{"formula": "tetragonal SnTi2Mg", "sg": "P4/mmm", "xc": "r2SCAN+SOC", "formation energy [eV/atom]": -0.20}
{"formula": "BaMnP2S8", "sg": "P-3", "case": "(10-10) surface, 10.0 Å film", "xc": "PBEsol+DMFT", "largest lasting moment of a d shell in the paramagnet [μB]": 3.721, "largest instantaneous moment of a d shell [μB]": 3.888}
{"formula": "tetragonal BiUTe(100) slab", "sg": "P4/nmm", "case": "film 10.9 angstroms in thickness", "xc": "PBEsol", "surface energy [J/m2]": 0.79}
{"formula": "LiRuO3", "sg": "Pnma", "case": "(001) surface, 10.0 Å film", "xc": "HSE06", "ionization potential [eV]": 6.24}
{"formula": "MgScPt", "sg": "P-62m", "case": "(10-10) surface, 6.1 Å film", "xc": "HSE06", "work function [eV]": 3.53}
{"formula": "rhombohedral Cd7STe6", "sg": "R3m", "case": "neutral Te-site vacancy (VTe) (site 6 of 6), periodic cell with 42 atoms", "xc": "HSE06", "calculated widest gap near the Fermi level [eV]": 1.427, "calculated gap between filled and empty levels [eV]": 1.427}
{"formula": "AgHg2InSe3S", "sg": "Cm", "xc": "PBEsol", "energy of mixing from AgHg2InS4 and AgHg2InSe4 in the I-42m structure [meV/atom]": 1.627}
{"formula": "trigonal AlCu2Ag2", "sg": "P3m1", "case": "Au on the Cu site (AuCu) (site 4 of 4), dopant: Au, 6.25%", "xc": "HSE06", "density of states within about 0.4 eV of the Fermi level [states/eV per atom]": 0.225}
{"formula": "La6GeSe5", "sg": "C2/m", "case": "I substituting for Se (site 3 of 3), 1 in 15", "xc": "r2SCAN+SOC", "remark": "doubtful: it includes the strain energy of another functional's geometry", "substitution energy [eV]": 2.04}
{"formula": "tetragonal ordered Hg0.75Zn0.25Te(100) slab", "sg": "I-42m", "case": "film 9.6 angstroms in thickness", "xc": "HSE06", "ionization potential [eV]": 5.66}
{"formula": "tetragonal Sn2Pd4La(001) slab", "sg": "P4_2/mnm", "case": "film 10.6 angstroms in thickness", "xc": "rev-vdW-DF2", "remark": "doubtful: it includes the strain energy of another functional's geometry", "surface energy [J/m2]": 1.36}
{"formula": "monoclinic AuSc4SeS2", "sg": "P2/m", "case": "neutral Au-site vacancy (VAu), 32-site supercell, all Δμ = 0 relative to the elemental phases", "xc": "HSE06", "remark": "doubtful: it includes the strain energy of another functional's geometry", "formation energy [eV]": 1.47}
{"formula": "trigonal CoAs2O6(10-11) slab", "sg": "P-31m", "case": "film 6.1 angstroms in thickness", "xc": "HISS", "remark": "not the ground state", "largest spin moment on one atom [μB]": 2.720}
{"formula": "NiPdCaP2", "case": "slab model of the (100) surface, roughly 8 Å in thickness, outermost Ca sites occupied by Ba", "xc": "PBEsol", "work function [eV]": 3.17}
{"formula": "tetragonal AlNiS2", "sg": "I-42d", "case": "neutral Al-on-Ni antisite (AlNi), periodic cell with 32 atoms", "xc": "r2SCAN", "density of states within about 0.4 eV of the Fermi level [states/eV per atom]": 0.324, "spin polarisation near the Fermi level [%]": -95.44, "net spin moment of the cell [μB]": 5, "largest spin moment on one atom [μB]": 0.779}
{"formula": "Cd7Se2Te5", "sg": "R3m", "xc": "r2SCAN", "lattice constant a [Å]": 4.553, "lattice constant c [Å]": 78.02}